Computed values

K4CuCrS4 (potassium copper chromium sulfide) [I222, no. 23], +1% biaxial strain parallel to (001) by PBEsol → a 6.055 Å, b-axis length 6.640 Å, c-axis lattice parameter 12.53 Å, density ρ 2.637 g/cm3, avg. NN distance rNN 2.641 Å, shortest S nearest-neighbour distance 2.285 Å
K2BiCPO7 [P2_1/m, no. 11], uniaxial [100] strain of +4.5% by PBEsol (remark: doubtful) → directionally averaged hole effective mass (harmonic mean) 1.447 m_0
Au4In3Sn [Pmm2], -3.6% uniaxial strain along [001] by r2SCAN+rVV10 → mean density of states in a window of roughly ±0.2 eV centred on EF 0.296 states/eV per atom, tension-positive uniaxial stress -2.248 GPa
FePd3 [P4/mmm] by PBEsol (remark: not the ground state) → ab-plane unscreened plasma frequency 7.131 eV, Drude ħω_p (c-axis component) 5.037 eV, mean ρ0 × λ over crystal directions 7.266 10⁻¹⁶ Ω m², resistivity–mean free path product in the basal plane 5.788 10⁻¹⁶ Ω m², bulk resistivity × MFP, c direction 14.84 10⁻¹⁶ Ω m², Voigt-Reuss-Hill Poisson ratio ν_VRH 0.327
1201-type Sr2CuTlO5 by PBE → density ρ 6.807 g/cm3, avg. NN distance rNN 2.187 Å, a 3.752 Å, c-axis lattice parameter 9.065 Å, average distance from the Sr site to its 9 nearest neighbors 2.687 Å
CsCuVN2 (cesium copper vanadium nitride) [P-4m2, no. 115] by PBEsol → density ρ 5.488 g/cm3, avg. NN distance rNN 2.184 Å, a 3.513 Å, c-axis lattice parameter 6.754 Å, average distance from the Cs site to its 10 nearest neighbors 3.299 Å
ScInGaN3 (scandium indium gallium nitride) [C2/c, no. 15] by PET-OMat-S (machine-learned potential) → heat of formation -0.51 eV atom⁻¹
Nb-Hf-Ga compound NbHfGa6 [C2/m, no. 12] by PBEsol → average distance from the Hf site to its 12 nearest neighbors 2.860 Å
In6PAs3Sb2 [P3m1], -1.2% biaxial strain in the (0001) plane by PBE → (0001) out-of-plane strain 0.679 %
Zn2GeSe3 [P3m1] by LDA → directionally averaged hole effective mass (harmonic mean) 0.457 m_0
Cs4ZnCl6 [Im-3m], +1.5% uniaxial strain along [001] by PBEsol → density ρ 3.032 g/cm3, avg. NN distance rNN 2.821 Å, shortest Cs nearest-neighbour distance 3.377 Å, longest Cs bond length in the first coordination shell 3.410 Å, average lateral strain -0.417 %
HfWO5 (hafnium tungsten oxide) [Pmma, no. 51], at 10 GPa by WC (remark: doubtful: the gap is so narrow that the bands may be crossed or inverted) → computed smallest valence-to-conduction band gap at the same k-point 0.067 eV
Mo-Hg-Pb compound Mo4HgPb [C2/m, no. 12], at 3 GPa by PBEsol → density of states at the Fermi energy 0.682 states/eV per atom
Cs2S3 (cesium sulfide) [Cmc2_1, no. 36], +2% biaxial strain parallel to (010) by PBEsol → computed smallest valence-to-conduction band gap at the same k-point 1.304 eV
HfV3O8 (hafnium vanadium oxide) [Cmmm, no. 65] by LAK → total magnetic moment per atom 0.25 Bohr magnetons per atom
WCu [P4/mmm] by PBE → mean density of states in a window of roughly ±0.2 eV centred on EF 0.788 states/eV per atom, mean magnitude of the group velocity on the Fermi surface 4.899 10⁵ m/s
Na2TaNbN4 (sodium tantalum niobium nitride) [C2/m, no. 12] by PET-OMat-S (machine-learned potential) → heat of formation -0.87 eV atom⁻¹
Li2PtCd [F-43m] by PBEsol → heat of formation -0.42 eV atom⁻¹
Ti-Cu compound TiCu [R-3m, no. 166] by SevenNet-l3i5 (machine-learned potential) → single-crystal elastic constant C11 127.3 GPa, single-crystal elastic constant C12 102.7 GPa, single-crystal elastic constant C13 84.00 GPa, single-crystal elastic constant C33 145.9 GPa, single-crystal elastic constant C44 33.16 GPa
InGa3Se3S [P3m1, no. 156], (0001)-plane biaxial strain: +2%, cell clamped out of plane by HSE06@PBE → computed band gap 1.05 eV
Cu2ZnSnSe4 (copper zinc tin selenide) [I-42m, no. 121], (001)-plane biaxial strain: +1.6%, cell clamped out of plane by HSE06 → computed smallest valence-to-conduction band gap at the same k-point 0.511 eV; vs measured: unstrained Cu2ZnSnSe4 (I-4): band gap = 1.0 eV (direct)
cubic BaZrO3 by PBE0 → computed smallest valence-to-conduction band gap at the same k-point 5.719 eV; vs measured: smallest direct gap = 5.3 eV (cubic perovskite, Gamma-Gamma)
3C-BaRuO3, uniaxial [111] strain of +2% by r2SCAN → spin polarisation near the Fermi level -52.99 %
GeSe, 2D sheet by HSE06 → computed band gap 1.54 eV
MgZnTe2 (magnesium zinc telluride) [P3m1, no. 156], +4.5% biaxial strain parallel to (11-20) by CHGNet 0.3.0 (machine-learned potential) → volume 32.8 Å³/atom
ScAl4BN6 [P3m1, no. 156] by PET-OMat-S (machine-learned potential) → volume 10.5 Å³/atom
Cs2LiLaI6 [Fm-3m] by MACE-MPA-0+D3(BJ) (machine-learned potential) → heat of formation -1.81 eV atom⁻¹
H4CoO2Cl2 [Immm, no. 71] by HSEsol → maximum atom-resolved spin moment 2.708 Bohr magnetons; vs measured: H4CoO2Cl2 (C2/m): ordered moment = 3.3 μB (for Co)
Co2PAs2Cl [P2_1, no. 4], +1.2% shear deformation between [001] and [010] by SevenNet-0 (machine-learned potential) → elastic strain energy 0.323 meV/atom, tangential stress 0.576 GPa
TlF [F-43m] by revPBE (remark: doubtful) → directionally averaged hole effective mass (harmonic mean) 1.863 m_0
Sr2ZrTiO6 (strontium zirconium titanium oxide) [P4/mmm, no. 123] by SevenNet-0 (machine-learned potential) → heat of formation -3.18 eV atom⁻¹
YSc6InN8 (yttrium scandium indium nitride) [C2/m, no. 12] by PBE → volume 12.2 Å³/atom